Simulation summary

r²SCAN+D3(BJ)-ATM gives neutral interstitial C (C<sub>i</sub>) in SrGaSi [I4<sub>1</sub>md, #109] (30-atom cell, from the pure elements) (remark: doubtful: it includes the strain energy of another functional's geometry) a formation energy of 1.68 eV. rev-vdW-DF2 gives HfTa<sub>2</sub>Te<sub>6</sub> [C2/m, #12] a formation energy from the elements of -0.47 eV per atom. SCAN+rVV10 predicts that Cr-site Al (Al<sub>Cr</sub>) in BaCrS<sub>2</sub> [P4/nmm, #129] (1 in 8) (remark: doubtful: the moment doesn't fit the electron count, so bands are partly filled on this k-mesh) has a total spin moment m<sub>s</sub> of the cell of 3.42 μB and a largest atomic spin magnetic moment of 3.717 μB. DD-PBE0 gives Si substituting for P in Cd3PI3 [Pm] (1 in 4) a calculated E<sub>LUMO</sub> − E<sub>HOMO</sub> of 0.937 eV, a total spin moment m<sub>s</sub> of the cell of 1 μB and a largest atomic spin magnetic moment of 0.253 μB.